## gaseous Ru(cyclo[CHCHCHCHN])(Si(OH)3)
PBE0-D3(BJ)//ωB97X-D3(BJ) results
ET − ES: 47.0 kJ/mol